Computed values

We ran r2SCAN on O on N's site next to Zn on Al's site in wurtzite AlN [P63mc] (charge 0) (remark: such values missed their lab check) and found that its N 1s BE(defective) − BE(pristine), initial state only, 2-atom mean for the lower-valued of 2 kinds of site at 2.5 Å from the defect centre is -0.28 eV, its initial-state chemical shift of the nitrogen 1s binding energy, referenced to the perfect lattice, for the atom with the higher value of 2 distinct kinds lying 2.5 Å from the centre of the defect is -0.18 eV, its initial-state contribution to the N 1s XPS binding-energy shift from the pristine crystal, averaged over 2 atoms 3.6 Å from the defect centre is 0.15 eV and its initial-state contribution to the N 1s XPS binding-energy shift from the pristine crystal, averaged over 2 atoms 3.9 Å from the defect centre is 0.11 eV. We ran HSE06 on a vacant N site with H introduced at the defect near the boundary between Si2N2O and (001)-oriented Si (0.2 Å into the Si from interface 1) (remark: one site in one model; a metastable level; the passivant doesn't stay bonded at the defect; includes a wider rearrangement of the stack; its depth differs with its charge; this method missed its lab check) and found that its thermodynamic charge-state transition energy (+2/+1) from the top of the silicon valence band is 0.15 eV. When a Li_{Zn}-Mg_{Zn} pair in InGaZnO4 [#10] (Ga and Zn ordered in rows, charge 0, spin 1/2, about C1 symmetry, nucleus: Ga with 5 O at 1.87 to 2.11 Å, 1.91 Å from the atom with the most spin) is calculated with HSE06 (remark: the sign means little, as η is near 1), the e²qQ/h for ⁶⁹Ga is -13.0 MHz and the electric field gradient asymmetry parameter is 0.98. We ran r²SCAN molecular dynamics on one impact of a neutral 15 eV Ar atom on unsupported ML h-BN (incident along the normal, aimed at a point 0.1 Å from the middle of the widest gap between the top atoms, on a line that passes 1.35 Å from N at the top and 1.38 Å from B at the top, slab at 0 K, depths below the host's highest atom, negative above it) (remark: one trajectory, not a mean) and found that its projectile dNN (t = 1.3 fs) is 3.51 Å, its projectile dNN (t = 8.9 fs) is 2.92 Å, its projectile dNN (t = 16.6 fs) is 2.40 Å, its projectile dNN (t = 26.7 fs) is 2.02 Å, its projectile dNN (t = 62.9 fs) is 3.18 Å and its projectile dNN (t = 87.6 fs) is 3.77 Å. We ran PBEsol on the band of the umbrella of GeH3 bonded to Si (2 modes per cell) at the reacting site after the step Ge2H6(g) → GeH3* + GeH3* (at the two atoms of one dimer (bare Si and bare Si)) on otherwise H-covered Si0.5Ge0.5(001)-2×1 (2.5 nm² cell) (remark: not checked against measurements; the product may have lower forms) and found that its integrated IR absorption intensity per cell, polarised along the surface normal is 130 km/mol. When a single Br atom inserted into amorphous TaN (in one cell, at the highest saddle of the easiest endless path, with nearby atoms Ta 2.44, Ta 2.52, Ta 2.57, N 2.63, N 2.63, N 2.67, N 2.73, N 2.74, Ta 2.93, Ta 3.04 Å away, without zero-point energy) is calculated with PBEsol on rescaled r²SCAN geometries (remark: not checked against measurements; for H in metallic glasses such barriers are mostly above the measured ones; a learned potential made the glass), the permeation activation energy (per atom, referenced to gas-phase Br2) is 4.74 eV. When vacancy-mediated Hf diffusion in Al3Sc [#221] (starting from Hf on Al's site and a vacancy of Al, whose lowest pair has Hf moved to Sc's site) is calculated with PBEsol on r²SCAN geometries (remark: not checked against measurements; an upper bound; activation energies built on it missed their lab check), the barrier to long-range 3D migration is 1.31 eV and the highest saddle-point energy for solute jumps, relative to the most stable solute–vacancy pair is 0.79 eV. We ran B2GP-PLYP-D3(BJ)//ωB97X-D3(BJ) on the gas-phase dissociative ionization e⁻ + SbMe2(NHtBu) → SbMe2 + NHtBu⁺ (rearranged) + 2 e⁻ (remark: not checked against measurements) and found that its thermodynamic threshold energy at 0 K is 7.48 eV. When a Ga atom (bonded to 4 O at 1.85 to 1.91 Å) in amorphous indium gallium oxide with an atomic In:Ga ratio of 2:1 (defect-free, quenched sample 5) is calculated with r2SCAN (remark: such values missed their lab check; a learned potential made the glass), the nuclear quadrupole coupling constant C_Q of ⁷¹Ga is -16.5 MHz and the quadrupolar asymmetry parameter ηQ is 0.74. We ran HSE06 on a Cd_{Ga}-In_{Ga} pair in wurtzite GaN (charge 0, spin 1/2, about Cs symmetry, nucleus: Ga with 4 N at 1.93 to 1.95 Å, 1.95 Å from the atom with the most spin, mean of 2 alike) (remark: the isotropic part lacks core polarization) and found that its isotropic hf interaction constant a of ⁶⁹Ga is -83.3 MHz and its anisotropic part (A∥ − a_iso)/2 of the ⁶⁹Ga hyperfine interaction is 1.26 MHz. We ran ωB97X-D3(BJ) on the transition state of the gas-phase abstraction Mo((CH3)3CN)2(N(CH3)2)2 + OH → Mo(CH3C(CH2)(CH3)N)((CH3)3CN)(N(CH3)2)2 + H2O (doublet path) and found that its imag. freq. (abs. value) is 1232 cm⁻¹, its net charge of the first reactant fragment from Hirshfeld population analysis is 0.15 e and its fragment spin population of reactant 1 is 0.41. When the reaction Zn-O + H2 → Zn-H + H-O of one molecule with one Zn-O bond in amorphous phase of Zn2SiO4 (at one 3.4 Å bond picked for a low transition state, with the attacked Zn bonded to 3 O, and the leaving O to 1 Si and 1 Zn at angles of 107° and 120° to the bond) is calculated with r²SCAN+rVV10 (remark: barely checked against measurements; a learned potential made the glass; other bonds change too; probably about 0.2 eV too low, to judge by coupled cluster on molecules; the search is unsure in glasses with a metal; reducing the cations instead may be far more favourable; the attacked bond doesn't fully break; counted from a lower form of the glass), the energy of the activated complex relative to the free gas and the bare glass is 0.00 eV. We ran rev-vdW-DF2 on the reaction Zr(N(CH3)2)3(Cp)* → Zr(N(CH3)2)2(Cp)* + N(CH3)2* on Si-terminated ZrSi2(021) (axes c < a < b) (remark: this method missed its lab check) and found that its activation energy (Ea) relative to the adsorbed reactant state is 0.38 eV and its transition-state level on the energy profile, with the gas-phase reactant as zero is -0.99 eV. When H interstitial in amorphous In2O3 (mean over samples, Fermi level at the conduction band minimum, against ½H2) is calculated with DD-PBE0 (remark: a learned potential made the glass; the activation energy is too high, to judge by measurements), the formation energy of the most stable site plus percolation barrier for migration, charge +1 is -0.09 eV. When S_{Sb} in Al8SbAs7 [#216] (an ordered alloy) is calculated with DD-RSH-CAM + a hydrogenic model with r²SCAN's band mass (remark: this method missed its lab check), the (+1/0) thermodynamic transition level above the valence band edge is 1.75 eV and the (+1/0) thermodynamic transition level below the conduction band edge is 0.03 eV. We ran r²SCAN+rVV10 on the reaction Ge-H* + Ti(NMe2)4 → Ge-Ti(NMe2)3* + HNMe2 (ligand exchange on a hydrogen-ended surface) on H-covered Ge(100)-(2×1) at 1 ML (one H per dimer atom) (1.28 nm² cell) (remark: not checked against measurements; a lower path may exist) and found that its transition-state energy relative to the adsorbed state is 0.29 eV, its ΔE‡ measured from the infinitely separated reactants is -0.37 eV, its Ea,rev (from adsorbed products) is 0.34 eV and its overall activation energy, largest rise from any state to a later one, with desorption included is 0.29 eV. When an O atom (bonded to 3 Ga; 2.11 Å from the defect) at interstitial H (charge +1; as a hydroxyl; nearest metals Ga at 2.4 Å, Ga at 2.5 Å, Ga at 2.7 Å, Ga at 3.0 Å and Ga at 3.5 Å) in Ga2O3 (amorphous) is calculated with r2SCAN (remark: not checked against measurements; a learned potential made the glass; includes a lasting rearrangement of the glass; without the cell's charged background, about 0.2 eV higher per unit of positive charge; with the core hole its sign may differ), the initial-state O 1s core-level shift (CLS) from the mean O binding energy in the defect-free film is 0.09 eV and the initial-state O 1s core-level binding energy shift relative to the same atom in the defect-free structure is -0.21 eV. We ran r2SCAN on Mo at the coincidence heterointerface of Rh(111) on Si-terminated 3C-SiC(111) (one solute atom per 0.75 nm², matched at 4:3 surface cells, rotated by 30°, SiC strained by 0.7% and 0.7%) (remark: not checked against measurements; an idealized interface, with no sites tried inside the SiC) and found that its impurity segregation energy from substitutional solution in bulk rhodium, energetically most favourable site (negative if bound) is -0.07 eV. When the V_O + 2H defect close to the β-Ga2O3(-201)/amorphous Al2O3 interface (3.3 Å into the β-Ga2O3 from interface 1) is calculated with HISS (remark: one site in one model; a metastable level in HSE06; the passivant doesn't stay bonded at the defect; the same calculation in HSE06 missed its lab check), the (+4/+3) charge transition level above the VBM of β-Ga2O3 is 4.71 eV. We ran ωB97M-V/SMD//B3LYP-D4 on the wet-etch step in which aqueous NH2O⁻ breaks the Si(OH)F-Si bond on a Si(100)-like edge of the H-capped Si10 cage (3 further explicit waters, etchant at 1 mol/L, associative path) (remark: this method missed its lab check) and found that its ΔEel(separated reactants → product complex) is -173.0 kJ mol⁻¹. We ran HSE06 + one-dimensional multiphonon theory on As_{Zr} in monoclinic ZrO2 (net spin 1 μB at charge 0 and 0 μB at charge -1) (remark: one charge is never the lowest (negative U); depends on where the coupling is taken; such values missed their lab check badly, and real capture can be far faster) and found that its electron capture cross section by direct multiphonon emission at room temperature for the defect in charge state 0 is 1.2e-24 cm², its electron capture cross section by direct multiphonon emission at 450 K for the defect in charge state 0 is 1.9e-23 cm² and its electron capture coefficient Cn at room temperature by direct multiphonon capture, initial charge state 0 is 8.3e-18 cm³/s. When gaseous SiCl(NH2)3 (name: triaminochlorosilane) is calculated with binary-encounter-Bethe (BEB) theory on G0W0 levels//ωB97X-D3(BJ) (remark: not checked against measurements), the total electron-impact ionization cross section at 10 eV is 0.0268 Å², the total electron-impact ionization cross section at 12 eV is 0.610 Å², the total electron-impact ionization cross section at 15 eV is 2.30 Å², the total electron-impact ionization cross section at 20 eV is 5.51 Å², the total electron-impact ionization cross section at 30 eV is 10.2 Å² and the total electron-impact ionization cross section at 50 eV is 14.0 Å². When the gas-phase ligand exchange TaH2F3 + SiH4 → TaH3F2 + SiH3F is calculated with transition-state theory with Eckart tunneling on PW6B95-D3(BJ)//ωB97X-D3(BJ) (remark: not checked against measurements), the base-10 logarithm of the limiting high-pressure rate constant k∞ in cm³ molecule⁻¹ s⁻¹ at 100 °C is -21.3, the base-10 logarithm of the limiting high-pressure rate constant k∞ in cm³ molecule⁻¹ s⁻¹ at 200 °C is -19.6, the base-10 logarithm of the limiting high-pressure rate constant k∞ in cm³ molecule⁻¹ s⁻¹ at 300 °C is -18.5 and the base-10 logarithm of the limiting high-pressure rate constant k∞ in cm³ molecule⁻¹ s⁻¹ at 400 °C is -17.6. When S-doped BP (F-43m, 6.25% of P sites substituted, 2.7×10²¹ cm⁻³) (periodic array of neutral dopants, at the undoped r2SCAN lattice, no spin-orbit coupling) is calculated with TASK on r²SCAN geometries (remark: the same calculation in HSE06 missed its lab check), the EF − EV is 1.966 eV, the optical effective mass of the conduction electrons is 0.427 mₑ and the unscreened plasma frequency is 2.94 eV.